DFT results

Calculations on GePb6C [Pm, monoclinic] with PW91 (remark: doubtful: it includes the strain energy of another functional's geometry) yield an E_form of 0.43 eV per atom. Calculations on NaLiSnMoO6 [R3, rhombohedral] with DFT-PBEsol yield an E_form of -1.94 eV per atom. Calculations on ordered Sn0.2Si0.8 [Cm, monoclinic] with SevenNet-0 (machine-learned potential) yield an E_form of 0.08 eV per atom. Calculations on GaAlN2 [Ima2] with DFT (LDA) (remark: doubtful: it includes the strain energy of another functional's geometry) yield an E_form of -1.18 eV per atom. Calculations on Ca2LuTaO6 [P4/mmm, tetragonal] with rev-vdW-DF2 (remark: doubtful: it includes the strain energy of another functional's geometry) yield an E_form of -3.21 eV per atom. With revPBE, we obtain for Sn3SSeTe [Imm2, orthorhombic] an E_form of -0.39 eV per atom. With PET-MAD-S 1.6 (machine-learned potential), we obtain for ordered Ge1.5Si1.5N4 [Pm, monoclinic] an E_form of -0.74 eV per atom. Calculations on MgCd2SnO4 [Amm2] with PBE+D3(BJ) yield an E_form of -1.39 eV per atom. Calculations on CrNbAs2Cl2 [P2/m, monoclinic] with DFT-r2SCAN (remark: doubtful: it includes the strain energy of another functional's geometry) yield an E_form of -0.60 eV per atom. With SevenNet-0 (machine-learned potential), we obtain for Cs2Cd2Br3Cl3 [R-3m, rhombohedral] an E_form of -1.46 eV per atom. Calculations on ordered SnS1.25Se0.75 [Cm, monoclinic] with DFT (LDA) (remark: doubtful: it includes the strain energy of another functional's geometry) yield an E_form of -0.41 eV per atom. Calculations on AuFe [R-3m, rhombohedral] with DFT (LDA) yield an E_form of 0.33 eV per atom. With DFT-PBEsol, we obtain for ordered Pt2Ge0.5Si0.5 [P-6, hexagonal] an E_form of -0.52 eV per atom. With PBEsol+D3(BJ), we obtain for ordered AlTe0.5Se0.5 [R3m, rhombohedral] an E_form of -0.38 eV per atom. With PET-OMAD-S (machine-learned potential), we obtain for HfCu [R-3m, rhombohedral] an E_form of 0.15 eV per atom. Calculations on alpha-Ti3C2Al with DFT-r2SCAN yield an E_form of -0.93 eV per atom. With SevenNet-0 (machine-learned potential), we obtain for farringtonite Mg3P2O8 [P21/c, monoclinic] an E_form of -2.67 eV per atom. Experiment gives it a formation enthalpy of -3780.7 kJ/mol, or -3.0142 eV/atom (298 K). Calculations on Zr3Ta3Sb4 [Amm2, orthorhombic] with PET-OMat-S (machine-learned potential) yield an E_form of -0.17 eV per atom. With PET-OMAD-S (machine-learned potential), we obtain for SrAu5 [P6/mmm, hexagonal] an E_form of -0.43 eV per atom. With MACE-MPA-0 (machine-learned potential), we obtain for ordered Mg0.4Hg0.6Te [Imm2, orthorhombic] an E_form of -0.46 eV per atom. With DFT-PBE, we obtain for In3Ga3AlP7 [R3m, rhombohedral] an E_form of -0.34 eV per atom. Calculations on LaAgSb2 [P4/nmm, tetragonal] with DFT-PBEsol yield an E_form of -0.78 eV per atom. Calculations on HfZrTi2O8 [Pm, monoclinic] with DFT-PBE yield an E_form of -3.17 eV per atom. With PBE+D3(BJ), we obtain for K4Ga4SSe7 [P3m1] an E_form of -0.13 eV per atom.